Relaxed structures from a DFT study of interstitial C near the interface of Al2O3 on 4H-SiC(0001)

They can include metastable forms and reference structures, such as a clean host or a free molecule. Learned potentials proposed many of the starting structures, and made any amorphous part.

A periodic cell (Al50C76H4O81Si75, charge +2), relaxed in HSE06:
286
Lattice="11.0974 0 0 -0.4268 11.0892 0 0.2194 0.2714 24.2736" pbc="T T T"
C 8.178 0.841 0.159
C 10.325 3.146 0.245
C 4.286 4.495 0.188
C 5.567 9.685 0.225
C 5.18 1.575 0.329
C 2.24 2.369 0.346
C 7.321 3.813 0.264
C 6.481 6.728 0.267
C 3.426 7.578 0.348
C 0.45 8.237 0.275
C 8.706 8.995 0.27
C 0.083 0.173 0.353
C 1.281 5.293 0.388
C 2.591 10.515 0.401
C 9.453 6.041 0.46
Si 6.478 0.323 0.836
Si 8.599 2.577 0.827
Si 4.734 6.24 0.805
Si 6.886 8.467 0.817
Si 0.456 1.929 0.946
Si 5.607 3.328 0.867
Si 7.721 5.508 0.948
Si 1.714 7.046 0.942
Si 9.005 10.755 0.886
Si 3.52 1.126 1.029
Si 2.643 4.106 0.987
Si 9.906 7.749 1.036
Si 3.923 9.255 0.99
Si 0.875 9.939 0.965
Si 10.702 4.799 1.092
C 4.726 6.271 2.736
C 6.904 8.491 2.735
C 6.457 0.346 2.75
C 0.491 1.865 2.816
C 8.593 2.568 2.752
C 5.593 3.316 2.774
C 2.605 4.07 2.845
C 7.721 5.522 2.824
C 1.74 7.011 2.825
C 3.884 9.251 2.841
C 0.895 9.968 2.83
C 9.023 10.719 2.776
C 3.466 1.114 2.865
C 10.705 4.79 2.916
C 9.866 7.755 2.876
Si 9.859 1.354 3.424
Si 6.88 2.075 3.39
Si 6.006 5.038 3.417
Si 3.038 5.796 3.444
Si 8.144 7.248 3.441
Si 5.179 7.989 3.393
Si 7.306 10.213 3.399
Si 1.75 0.608 3.453
Si 3.902 2.842 3.461
Si 0.906 3.569 3.493
Si 8.982 4.279 3.463
Si 0.045 6.522 3.497
Si 2.177 8.732 3.458
Si 10.281 9.486 3.46
Si 4.337 10.961 3.452
C 1.741 0.59 5.332
C 9.853 1.337 5.319
C 6.864 2.065 5.297
C 3.883 2.817 5.341
C 8.988 4.279 5.345
C 6.003 5.028 5.312
C 3.026 5.772 5.333
C 8.138 7.242 5.327
C 5.163 7.978 5.295
C 2.167 8.718 5.337
C 10.275 9.471 5.336
C 7.293 10.197 5.296
C 4.31 10.943 5.329
C 0.896 3.549 5.362
C 0.034 6.507 5.364
Si 6.443 0.339 5.931
Si 3.452 1.085 5.945
Si 8.559 2.556 5.95
Si 5.595 3.303 5.943
Si 4.734 6.257 5.945
Si 6.86 8.474 5.936
Si 3.881 9.209 5.937
Si 8.99 10.698 5.939
Si 0.462 1.819 5.956
Si 2.604 4.046 5.968
Si 10.698 4.776 5.97
Si 7.707 5.516 5.951
Si 1.742 6.992 5.968
Si 9.843 7.74 5.955
Si 0.887 9.948 5.951
C 6.425 0.321 7.815
C 3.442 1.069 7.824
C 0.457 1.804 7.836
C 8.547 2.546 7.84
C 5.589 3.291 7.832
C 10.69 4.763 7.85
C 7.708 5.509 7.838
C 4.725 6.241 7.831
C 1.729 6.967 7.848
C 9.836 7.728 7.83
C 6.846 8.461 7.821
C 3.864 9.193 7.825
C 0.881 9.926 7.829
C 8.981 10.685 7.822
C 2.593 4.026 7.853
Si 5.154 1.561 8.436
Si 8.549 8.954 8.447
Si 2.583 10.432 8.444
Si 10.699 11.158 8.435
Si 8.117 0.815 8.45
Si 2.168 2.295 8.461
Si 10.26 3.029 8.45
Si 7.283 3.797 8.486
Si 4.306 4.513 8.467
Si 1.299 5.24 8.484
Si 9.411 6.007 8.47
Si 6.429 6.735 8.468
Si 3.436 7.461 8.452
Si 0.444 8.197 8.463
Si 5.567 9.684 8.454
C 5.148 1.553 10.309
C 10.245 3.005 10.328
C 3.412 7.433 10.338
C 8.531 8.951 10.329
C 2.57 10.425 10.339
C 10.697 11.133 10.315
C 8.091 0.797 10.35
C 2.168 2.279 10.373
C 7.284 3.803 10.417
C 4.301 4.489 10.367
C 1.283 5.202 10.395
C 9.414 6.012 10.351
C 6.421 6.726 10.357
C 0.44 8.171 10.363
C 5.536 9.664 10.356
Si 3.459 1.053 10.938
Si 0.439 1.775 10.897
Si 8.54 2.519 10.912
Si 3.82 9.15 10.911
Si 0.871 9.896 10.933
Si 8.973 10.669 10.885
Si 6.375 0.295 10.957
Si 5.581 3.256 10.973
Si 2.594 3.999 10.962
Si 10.641 4.734 10.983
Si 7.729 5.556 11.04
Si 4.719 6.227 10.954
Si 1.713 6.918 10.962
Si 9.811 7.734 10.968
Si 6.82 8.449 10.984
H 0.424 1.724 12.381
H 4.677 6.216 12.448
O 9.089 10.733 12.528
O 6.185 0.284 12.608
O 3.612 1.074 12.618
O 8.499 2.439 12.584
O 5.553 3.093 12.643
O 2.73 3.969 12.638
O 10.475 4.657 12.572
O 1.792 6.861 12.625
O 9.666 7.921 12.643
O 6.838 8.382 12.607
O 3.649 9.193 12.557
O 0.834 9.709 12.589
O 7.876 5.764 12.672
Al 4.192 10.737 13.409
Al 8.032 7.412 13.478
Al 3.908 2.741 13.622
Al 1.99 8.453 13.619
Al 10.186 9.477 13.598
Al 9.602 1.078 13.703
Al 9.327 4.005 13.72
Al 6.848 2.239 13.764
Al 2.558 5.363 13.903
O 10.327 2.602 14.272
O 10.508 11.124 14.394
O 7.955 0.889 14.473
O 8.43 9.108 14.518
O 7.686 3.688 14.577
O 2.705 10.117 14.556
O 2.108 1.718 14.733
O 5.131 1.776 14.675
O 3.868 4.274 14.726
O 2.901 7.027 14.697
O 0.396 8.679 14.698
Al 7.007 10.311 14.681
O 5.225 10.023 14.783
Al 1.149 11.088 14.771
O 1.231 4.546 14.946
Al 0.771 2.788 15.071
O 9.658 5.134 15.182
O 7.713 6.866 15.218
Al 7.797 5.105 15.659
Al 0.097 5.478 15.931
Al 3.933 9.48 15.918
Al 8.131 8.419 16.224
Al 4.87 1.382 16.357
Al 4.368 4.315 16.397
Al 2.82 7.08 16.444
Al 0.39 8.62 16.502
O 7.309 10.107 16.475
O 0.72 10.627 16.533
O 6.145 4.468 16.607
O 0.933 6.865 16.595
O 0.107 2.282 16.714
O 2.34 8.803 16.721
O 4.546 7.936 16.873
O 3.707 10.968 16.936
O 6.409 1.589 17.124
O 9.706 8.601 17.057
O 3.977 2.717 17.163
O 3.173 5.45 17.218
O 8.531 4.707 17.436
Al 7.672 0.455 17.644
Al 0.378 0.779 17.571
Al 7.077 3.253 17.642
O 0.171 4.692 17.581
O 8.643 2.188 17.737
Al 10.059 3.354 17.671
O 7.278 7.402 17.681
Al 2.122 10.336 17.736
Al 5.622 7.687 18.23
Al 1.776 5.058 18.316
O 1.999 0.878 18.406
Al 8.498 6.301 18.377
O 9.687 11.179 18.526
O 0.598 9.043 18.569
Al 3.273 2.097 18.674
Al 9.889 9.078 18.894
C 6.983 9.973 18.905
O 5.713 9.472 19.054
O 2.959 9.606 19.145
O 2.209 3.474 19.157
O 6.322 3.644 19.238
O 10.486 2.691 19.338
O 9.688 7.241 19.293
O 4.627 1.214 19.54
O 1.691 6.365 19.514
Al 1.806 8.209 19.549
O 7.855 9.281 19.474
Al 9.238 1.388 19.581
O 5.207 6.569 19.628
O 7.444 1.197 19.668
Al 4.309 10.54 19.723
O 7.993 5.617 19.881
Al 6.323 5.182 20.11
Al 0.895 2.884 20.221
Al 6.09 2.27 20.416
O 9.952 9.613 20.695
Al 9.377 6.401 20.92
O 1.349 1.354 21.034
O 2.732 7.97 21.029
O 0.683 4.279 21.235
Al 4.233 7.046 21.226
O 9.683 0.951 21.298
O 4.87 3.131 21.402
Al 1.556 5.926 21.415
O 4.315 10.178 21.436
Al 8.447 9.256 21.543
Al 10.79 11.05 21.486
O -0.031 7.009 21.616
O 3.379 5.548 21.668
O 8.248 7.512 21.765
O 1.03 9.718 21.774
O 7.398 2.469 21.856
O 6.473 5.271 21.905
O 5.638 7.932 21.89
O 9.273 4.865 22.048
O 7.154 10.398 21.975
Al 2.772 9.451 22.191
Al 8.263 0.995 22.424
Al 2.1 1.266 22.649
Al 4.07 4.119 22.568
Al 7.693 4.07 22.582
Al 6.837 6.877 22.622
Al 5.608 9.64 22.551
Al 0.015 8.491 22.661
Al 10.84 4.352 22.779
O 2.698 2.843 23.123
O 9.444 9.317 23.113
O 0.494 0.667 23.185
O 1.164 5.441 23.246
O 3.519 8.213 23.229
O 2.748 11.029 23.194
H 5.323 1.84 23.508
H 9.69 6.345 23.644

A periodic cell (Al50C76H4O81Si75, charge +1, net moment 1 μB), relaxed in HSE06:
286
Lattice="11.0974 0 0 -0.4268 11.0892 0 0.2194 0.2714 24.2736" pbc="T T T"
C 8.174 0.805 0.161
C 10.315 3.08 0.238
C 7.306 3.751 0.234
C 4.271 4.438 0.197
C 5.574 9.626 0.213
C 0.048 0.083 0.282
C 5.167 1.516 0.333
C 6.468 6.652 0.28
C 3.407 7.515 0.298
C 0.451 8.184 0.283
C 8.704 8.91 0.299
C 2.58 10.478 0.291
C 2.206 2.333 0.379
C 1.281 5.229 0.388
C 9.45 5.975 0.459
Si 6.476 0.267 0.83
Si 8.597 2.525 0.822
Si 4.719 6.189 0.796
Si 6.885 8.397 0.817
Si 0.45 1.834 0.89
Si 5.598 3.269 0.863
Si 7.719 5.445 0.94
Si 1.708 6.991 0.927
Si 3.908 9.205 0.924
Si 0.868 9.901 0.908
Si 8.998 10.689 0.885
Si 3.482 1.072 0.999
Si 2.625 4.047 1.018
Si 9.912 7.682 1.044
Si 10.697 4.732 1.078
C 6.454 0.291 2.744
C 8.586 2.519 2.747
C 4.715 6.218 2.728
C 6.896 8.434 2.732
C 3.457 1.052 2.841
C 0.476 1.794 2.787
C 5.588 3.263 2.766
C 7.718 5.463 2.818
C 1.736 6.952 2.814
C 3.873 9.197 2.795
C 0.898 9.919 2.793
C 9.01 10.661 2.776
C 2.602 4.016 2.863
C 10.704 4.731 2.906
C 9.868 7.694 2.882
Si 1.74 0.552 3.432
Si 9.854 1.297 3.41
Si 6.877 2.022 3.382
Si 3.898 2.781 3.449
Si 6.001 4.988 3.406
Si 3.032 5.746 3.443
Si 8.142 7.194 3.432
Si 5.169 7.94 3.373
Si 2.17 8.682 3.43
Si 10.284 9.435 3.44
Si 7.301 10.157 3.394
Si 4.328 10.904 3.427
Si 0.896 3.5 3.476
Si 8.981 4.226 3.456
Si 0.045 6.463 3.491
C 1.74 0.544 5.318
C 9.851 1.291 5.309
C 6.864 2.02 5.288
C 3.883 2.767 5.33
C 8.988 4.234 5.338
C 6.001 4.984 5.301
C 3.025 5.728 5.329
C 8.137 7.198 5.317
C 5.157 7.936 5.28
C 2.166 8.674 5.317
C 10.278 9.428 5.322
C 7.29 10.151 5.29
C 4.307 10.895 5.31
C 0.893 3.498 5.35
C 0.036 6.458 5.358
Si 6.44 0.294 5.92
Si 3.45 1.037 5.934
Si 0.462 1.772 5.948
Si 8.56 2.511 5.94
Si 5.594 3.258 5.931
Si 7.708 5.473 5.939
Si 4.732 6.216 5.934
Si 9.844 7.698 5.941
Si 6.858 8.43 5.924
Si 3.877 9.166 5.925
Si 0.889 9.905 5.94
Si 8.991 10.653 5.928
Si 2.602 3.998 5.954
Si 10.7 4.729 5.962
Si 1.742 6.95 5.958
C 6.425 0.285 7.805
C 3.445 1.033 7.816
C 0.462 1.767 7.829
C 8.551 2.509 7.828
C 5.592 3.256 7.819
C 2.598 3.989 7.839
C 10.696 4.726 7.843
C 7.712 5.475 7.821
C 4.728 6.208 7.82
C 1.732 6.935 7.838
C 9.839 7.696 7.817
C 6.849 8.425 7.809
C 3.863 9.16 7.815
C 0.885 9.889 7.821
C 8.983 10.649 7.812
Si 8.118 0.781 8.443
Si 5.157 1.527 8.43
Si 10.263 2.992 8.443
Si 3.439 7.43 8.445
Si 8.551 8.92 8.441
Si 5.569 9.647 8.444
Si 2.586 10.401 8.445
Si 10.702 11.122 8.429
Si 2.174 2.263 8.457
Si 7.289 3.764 8.468
Si 4.31 4.48 8.454
Si 1.309 5.207 8.473
Si 9.415 5.977 8.456
Si 6.433 6.7 8.456
Si 0.446 8.162 8.457
C 8.092 0.773 10.342
C 5.156 1.531 10.304
C 10.25 2.976 10.321
C 9.423 5.993 10.332
C 6.43 6.695 10.34
C 3.418 7.41 10.331
C 8.535 8.927 10.325
C 5.542 9.632 10.338
C 2.575 10.407 10.347
C 10.702 11.104 10.305
C 2.178 2.261 10.372
C 7.296 3.783 10.387
C 4.311 4.464 10.352
C 1.303 5.18 10.379
C 0.443 8.142 10.355
Si 0.449 1.746 10.892
Si 8.537 2.498 10.905
Si 10.659 4.715 10.948
Si 4.728 6.202 10.941
Si 3.828 9.127 10.911
Si 0.871 9.865 10.932
Si 8.976 10.649 10.884
Si 6.376 0.261 10.954
Si 3.47 1.043 10.956
Si 5.602 3.239 10.951
Si 2.609 3.982 10.968
Si 7.743 5.532 11.024
Si 1.721 6.897 10.963
Si 9.813 7.714 10.976
Si 6.823 8.417 10.976
H 0.457 1.685 12.369
H 4.691 6.193 12.434
O 10.526 4.673 12.53
O 9.088 10.734 12.521
O 6.163 0.22 12.584
O 3.639 1.104 12.638
O 8.466 2.458 12.573
O 5.605 3.126 12.624
O 2.782 3.987 12.648
O 1.801 6.85 12.623
O 6.831 8.322 12.592
O 3.659 9.174 12.554
O 0.815 9.66 12.578
O 7.908 5.735 12.654
O 9.653 7.919 12.654
Al 4.181 10.717 13.384
Al 8.029 7.39 13.483
Al 4.005 2.834 13.617
Al 1.954 8.456 13.647
Al 10.178 9.481 13.622
Al 9.605 1.075 13.702
Al 9.377 4.05 13.684
Al 6.915 2.337 13.809
Al 2.582 5.407 13.921
O 10.365 2.611 14.15
O 10.514 11.131 14.376
O 7.962 0.921 14.484
O 2.663 10.125 14.534
O 7.768 3.754 14.614
O 8.392 9.168 14.55
O 5.224 1.921 14.696
O 3.954 4.368 14.741
O 2.87 7.077 14.706
O 0.38 8.692 14.736
O 2.083 1.75 14.798
O 5.18 10.151 14.829
Al 6.984 10.374 14.802
Al 1.135 11.133 14.834
Al 0.746 2.844 15.049
O 1.288 4.578 14.955
O 9.794 5.164 15.085
O 7.762 6.865 15.224
Al 8.013 5.141 15.735
Al 3.873 9.553 15.938
Al 0.168 5.506 15.981
Al 8.13 8.421 16.236
Al 4.899 1.39 16.319
Al 4.466 4.394 16.424
Al 2.852 7.15 16.465
O 11.029 2.421 16.631
O 0.991 6.905 16.631
Al 0.406 8.636 16.557
O 7.173 9.99 16.561
O 0.653 10.72 16.569
O 6.261 4.389 16.77
O 4.544 7.955 16.762
O 2.342 8.889 16.779
O 3.584 11.077 16.881
O 9.72 8.545 17.059
O 6.416 1.363 17.203
O 4.102 2.778 17.151
O 3.261 5.529 17.265
O 8.892 5.119 17.352
Al 0.326 0.985 17.563
O 0.358 4.735 17.641
O 7.3 7.535 17.724
Al 6.887 3.019 17.788
Al 10.087 3.58 17.756
Al 2.031 10.462 17.759
Al 6.647 10.923 18.019
O 8.579 2.669 18.11
Al 5.612 7.909 18.166
O 1.955 1.103 18.32
Al 1.89 5.189 18.418
Al 8.626 6.524 18.382
O 9.753 11.254 18.531
Al 3.314 2.173 18.603
O 0.597 9.068 18.561
O 5.401 9.692 18.639
Al 9.946 9.228 18.88
C 7.893 9.508 19.131
O 10.693 2.607 19.216
O 2.382 3.581 19.223
O 2.687 9.994 19.316
Al 9.182 1.462 19.411
O 6.165 3.548 19.411
O 4.6 1.224 19.51
O 5.355 6.59 19.54
O 9.706 7.407 19.45
O 7.361 0.914 19.559
O 1.678 6.446 19.684
Al 4.271 10.513 19.699
O 8.111 5.601 19.802
Al 1.728 8.464 19.835
Al 6.447 5.212 19.986
O 7.41 9.024 20.114
Al 1.027 2.854 20.151
Al 5.957 2.091 20.471
O 3.263 8.145 20.698
O 9.969 9.787 20.784
O 1.53 1.365 21.044
Al 9.412 6.353 20.956
Al 4.389 6.949 21.098
O 9.63 1.214 21.211
O 0.685 4.191 21.218
Al 1.528 5.81 21.43
O 4.499 10.306 21.444
O 1.243 9.228 21.528
Al 10.717 11.325 21.477
O 4.43 2.574 21.63
O 3.429 5.486 21.612
O -0.053 6.873 21.725
Al 8.537 9.158 21.665
O 7.218 2.372 21.826
O 6.433 5.175 21.813
O 8.297 7.379 21.884
O 5.683 7.886 21.944
O 9.256 4.727 22.02
Al 2.988 1.467 22.143
Al 2.958 9.361 22.084
O 7.313 10.392 22.121
Al 8.293 0.997 22.423
Al 7.668 3.989 22.541
Al 5.745 9.631 22.525
Al 3.951 4.079 22.639
Al 6.838 6.779 22.643
Al 0.086 8.434 22.667
Al 10.838 4.231 22.758
O 0.334 0.357 23.139
O 2.748 10.982 23.061
O 2.603 2.834 23.198
O 1.215 5.298 23.243
O 3.427 8.054 23.166
O 9.48 9.146 23.183
H 5.364 1.783 23.514
H 9.7 6.291 23.644

A periodic cell (Al50C76H4O81Si75, charge +1, net moment 1 μB), relaxed in HSE06:
286
Lattice="11.0974 0 0 -0.4268 11.0892 0 0.2194 0.2714 24.2736" pbc="T T T"
C 8.148 0.882 0.174
C 10.3 3.164 0.24
C 7.285 3.818 0.217
C 4.234 4.521 0.23
C 6.446 6.739 0.248
C 0.408 8.267 0.206
C 0.05 0.193 0.335
C 5.14 1.588 0.343
C 8.658 9.016 0.28
C 5.521 9.693 0.291
C 2.183 2.395 0.409
C 1.253 5.315 0.396
C 9.422 6.055 0.441
C 3.399 7.614 0.357
C 2.565 10.54 0.411
Si 6.445 0.335 0.845
Si 8.573 2.601 0.82
Si 4.702 6.269 0.808
Si 6.853 8.481 0.827
Si 5.572 3.341 0.857
Si 7.691 5.52 0.916
Si 1.672 7.083 0.903
Si 0.84 9.951 0.934
Si 8.973 10.774 0.879
Si 3.48 1.145 1.05
Si 0.415 1.939 0.962
Si 2.598 4.128 1.037
Si 9.882 7.771 0.999
Si 3.885 9.278 1.025
Si 10.67 4.818 1.08
C 8.571 2.585 2.749
C 4.705 6.287 2.739
C 6.881 8.495 2.742
C 6.437 0.361 2.76
C 0.46 1.872 2.829
C 5.573 3.328 2.768
C 7.699 5.527 2.802
C 1.718 7.028 2.803
C 0.873 9.979 2.812
C 9.001 10.733 2.773
C 3.443 1.127 2.882
C 2.581 4.084 2.878
C 10.684 4.801 2.907
C 9.849 7.764 2.853
C 3.857 9.265 2.869
Si 9.833 1.363 3.424
Si 6.861 2.088 3.388
Si 5.987 5.05 3.406
Si 3.016 5.816 3.441
Si 8.129 7.254 3.423
Si 5.16 8.001 3.398
Si 10.261 9.494 3.442
Si 7.287 10.22 3.394
Si 1.726 0.614 3.45
Si 3.885 2.853 3.467
Si 0.879 3.577 3.497
Si 8.962 4.292 3.453
Si 0.027 6.535 3.478
Si 2.151 8.743 3.453
Si 4.317 10.974 3.461
C 1.728 0.591 5.33
C 9.838 1.339 5.318
C 6.853 2.07 5.294
C 3.873 2.822 5.344
C 8.976 4.282 5.337
C 5.993 5.031 5.303
C 3.014 5.78 5.33
C 0.023 6.509 5.349
C 8.129 7.242 5.312
C 5.151 7.981 5.297
C 2.151 8.72 5.333
C 10.263 9.473 5.323
C 7.281 10.2 5.292
C 4.298 10.949 5.335
C 0.883 3.551 5.364
Si 6.434 0.342 5.928
Si 3.44 1.087 5.944
Si 8.548 2.559 5.943
Si 5.586 3.306 5.939
Si 7.698 5.518 5.94
Si 4.724 6.259 5.938
Si 9.832 7.741 5.939
Si 6.852 8.473 5.925
Si 3.868 9.211 5.932
Si 0.874 9.95 5.944
Si 8.98 10.698 5.931
Si 0.451 1.82 5.953
Si 2.593 4.05 5.963
Si 10.688 4.779 5.961
Si 1.728 6.994 5.959
C 6.423 0.317 7.809
C 3.438 1.066 7.821
C 0.457 1.798 7.831
C 8.545 2.54 7.83
C 5.588 3.287 7.825
C 2.593 4.022 7.848
C 10.689 4.756 7.84
C 7.704 5.504 7.825
C 4.723 6.234 7.822
C 1.723 6.96 7.836
C 9.832 7.722 7.813
C 6.846 8.456 7.807
C 3.858 9.189 7.819
C 0.877 9.922 7.819
C 8.979 10.678 7.813
Si 8.117 0.807 8.442
Si 5.152 1.556 8.43
Si 10.258 3.02 8.441
Si 3.433 7.452 8.437
Si 0.441 8.191 8.446
Si 8.547 8.946 8.437
Si 5.567 9.675 8.442
Si 2.579 10.429 8.44
Si 10.697 11.151 8.428
Si 2.168 2.292 8.461
Si 7.284 3.789 8.474
Si 4.307 4.507 8.463
Si 1.3 5.232 8.477
Si 9.411 6 8.453
Si 6.427 6.731 8.456
C 8.099 0.779 10.339
C 5.154 1.543 10.301
C 10.25 2.985 10.315
C 9.422 5.994 10.327
C 6.427 6.716 10.341
C 3.414 7.417 10.314
C 0.442 8.159 10.334
C 8.537 8.933 10.317
C 5.544 9.646 10.338
C 2.573 10.418 10.336
C 10.704 11.12 10.303
C 2.178 2.271 10.375
C 7.296 3.786 10.397
C 4.315 4.476 10.364
C 1.296 5.187 10.386
Si 6.381 0.277 10.939
Si 3.469 1.046 10.944
Si 0.448 1.759 10.892
Si 8.547 2.498 10.906
Si 4.725 6.219 10.941
Si 1.714 6.911 10.947
Si 9.821 7.712 10.946
Si 3.825 9.131 10.882
Si 0.872 9.876 10.923
Si 8.984 10.649 10.877
Si 5.602 3.242 10.964
Si 2.611 3.989 10.971
Si 10.651 4.715 10.959
Si 7.736 5.539 11.012
Si 6.83 8.434 10.981
H 0.448 1.699 12.371
H 4.688 6.22 12.433
O 10.499 4.619 12.541
O 3.663 9.153 12.52
O 9.109 10.688 12.515
O 6.186 0.246 12.578
O 3.646 1.073 12.631
O 8.503 2.404 12.574
O 5.611 3.071 12.635
O 2.798 3.951 12.648
O 7.87 5.738 12.632
O 1.78 6.867 12.593
O 9.692 7.867 12.616
O 6.864 8.368 12.61
O 0.832 9.666 12.569
Al 4.189 10.684 13.363
Al 8.063 7.348 13.461
Al 4.028 2.733 13.623
Al 1.989 8.409 13.603
Al 10.212 9.401 13.606
Al 9.633 0.983 13.724
Al 9.398 3.933 13.705
Al 6.93 2.205 13.778
Al 2.622 5.283 13.949
O 10.379 2.515 14.215
O 10.529 11.039 14.399
O 7.981 0.782 14.459
O 8.484 9.027 14.492
O 2.704 10.058 14.512
O 7.78 3.639 14.591
Al 7.01 10.188 14.616
O 5.259 1.799 14.711
O 2.936 6.954 14.656
O 0.441 8.621 14.695
O 5.209 10.008 14.711
O 2.106 1.656 14.795
O 3.976 4.229 14.751
Al 1.164 11.035 14.801
O 1.306 4.464 14.961
Al 0.772 2.731 15.099
O 9.792 5.058 15.11
O 7.782 6.746 15.18
Al 7.991 5.018 15.723
Al 3.953 9.423 15.862
Al 0.179 5.405 15.962
Al 8.164 8.266 16.19
Al 5.013 1.276 16.359
Al 4.519 4.25 16.418
Al 2.916 7.029 16.411
O 7.127 9.77 16.376
Al 0.447 8.524 16.507
O 1.047 6.79 16.577
O 0.765 10.625 16.55
O 11.114 2.284 16.718
O 6.309 4.253 16.723
O 4.59 7.86 16.73
O 2.39 8.762 16.704
O 3.728 10.923 16.856
O 9.773 8.431 16.97
O 4.187 2.648 17.197
O 3.312 5.397 17.207
O 6.517 1.23 17.288
O 8.841 4.898 17.38
Al 0.525 0.852 17.596
O 0.349 4.64 17.612
O 7.282 7.313 17.64
Al 2.181 10.32 17.691
Al 6.967 2.947 17.814
Al 10.098 3.455 17.809
Al 6.812 10.676 17.849
Al 5.669 7.849 18.134
O 8.614 2.462 18.217
O 2.159 0.913 18.349
Al 1.922 5.052 18.322
Al 8.587 6.362 18.35
O 0.626 8.949 18.506
O 5.531 9.609 18.64
Al 3.399 2.096 18.683
O 8.16 9.546 18.688
O 10.085 11.188 18.717
Al 9.94 9.07 18.846
O 2.389 3.488 19.192
O 2.915 9.645 19.17
O 10.692 2.645 19.338
O 9.718 7.276 19.332
O 6.202 3.565 19.376
O 7.765 0.308 19.512
Al 9.386 1.312 19.468
O 1.78 6.369 19.503
Al 1.838 8.212 19.533
O 4.727 1.208 19.627
O 5.237 6.638 19.563
Al 4.373 10.466 19.684
O 8.039 5.598 19.822
C 7.739 10.058 19.87
Al 6.367 5.254 20.015
Al 1.04 2.913 20.23
Al 5.764 2.377 20.652
O 10.061 9.489 20.848
Al 9.375 6.435 20.917
O 1.419 1.374 21.032
O 2.73 7.98 21.047
Al 4.254 7.058 21.126
O 0.736 4.307 21.224
O 9.658 0.981 21.284
Al 1.557 5.982 21.41
O 4.337 10.168 21.413
Al 10.81 11.096 21.396
O 4.574 3.078 21.602
O -0.021 7.003 21.614
Al 8.37 9.354 21.557
O 7.279 2.402 21.731
O 3.376 5.608 21.679
O 6.465 5.253 21.827
O 8.231 7.533 21.754
O 1.095 9.811 21.757
O 5.616 7.925 21.88
O 9.271 4.835 22.018
Al 2.79 9.494 22.171
O 7.083 10.467 22.25
Al 8.245 0.995 22.447
Al 7.675 4.054 22.513
Al -0.077 8.604 22.503
Al 6.823 6.874 22.589
Al 5.546 9.62 22.621
Al 2.104 1.267 22.658
Al 3.886 4.203 22.678
Al 10.855 4.346 22.753
O 9.363 9.345 23.145
O 0.483 0.687 23.167
O 2.563 2.878 23.201
O 2.795 11.076 23.209
O 1.182 5.424 23.25
O 3.588 8.357 23.266
H 5.264 1.843 23.525
H 9.683 6.355 23.625
